r²SCAN gives ZrFeIrIn in F-43m (on the lattice of TiFeIrIn) a mean distance to the nearest neighbour of 2.676 Å and a mean distance from the Zr site to its 8 nearest neighbours of 2.676 Å.
r²SCAN predicts that HfRb2Br4I2 in No. 12 (+2.4% axial strain along [010] at fixed cross-section) has a mean distance to the nearest neighbour of 2.903 Å, a shortest distance from I to its first shell of neighbours of 2.873 Å and a longest distance from I to its first shell of neighbours of 2.873 Å.
GGA-PBEsol gives the Zr-Mo compound Zr2Mo in No. 164 (in the Ta2Mo lattice) a mean distance to the nearest neighbour of 2.750 Å and a mean distance from the Zr site to its 8 nearest neighbours of 2.798 Å.
r²SCAN predicts that SrAg2P2 in I4/mmm (on the lattice of SrPd2P2) has a mean distance to the nearest neighbour of 2.509 Å and a mean distance from the Ag site to its 4 nearest neighbours of 2.526 Å.
r²SCAN gives SnHgAsSb in No. 24 (in the CdSnAsSb lattice) a mean distance to the nearest neighbour of 2.703 Å and a mean distance from the Hg site to its 4 nearest neighbours of 2.740 Å.
r²SCAN gives rock-salt MgO ((110) plane strained biaxially by +3.6%, remaining dimensions unchanged) a mean distance to the nearest neighbour of 2.136 Å, a shortest distance from Mg to its first shell of neighbours of 2.136 Å and a longest distance from Mg to its first shell of neighbours of 2.173 Å.
r²SCAN gives Sr2TaNbO7 (strontium tantalum niobium oxide) in No. 8 ((001) plane strained biaxially by -4.5%, remaining dimensions unchanged) a mean distance to the nearest neighbour of 1.932 Å, a shortest distance from Sr to its first shell of neighbours of 2.320 Å and a longest distance from Sr to its first shell of neighbours of 2.457 Å.
r²SCAN gives the Hf-In-Ga compound HfIn2Ga in No. 119 (in the HfIn2Al lattice) a mean distance to the nearest neighbour of 2.936 Å and a mean distance from the Ga site to its 12 nearest neighbours of 3.078 Å.
GGA-PBEsol predicts that the Li-Al compound Li2Al in No. 63 (in the Li2Ga lattice) has a mean distance to the nearest neighbour of 2.633 Å and a mean distance from the Al site to its 14 nearest neighbours of 2.861 Å.
HSE predicts that Ca4N2ClI in No. 166 ((11-20) plane strained biaxially by +2.4%, remaining dimensions unchanged) has a mean distance to the nearest neighbour of 2.657 Å, a shortest distance from Cl to its first shell of neighbours of 3.042 Å and a longest distance from Cl to its first shell of neighbours of 3.063 Å.
r²SCAN gives BeHg3S2Te2 in R3m (on the lattice of BeCd3S2Te2) a mean distance to the nearest neighbour of 2.448 Å and a mean distance from the Hg site to its 4 nearest neighbours of 2.663 Å.
r²SCAN predicts that ordered In0.5Al0.5N in No. 166 ((0001) plane strained biaxially by +3.6%, remaining dimensions unchanged) has a mean distance to the nearest neighbour of 2.195 Å, a shortest distance from In to its first shell of neighbours of 2.335 Å and a longest distance from In to its first shell of neighbours of 2.335 Å.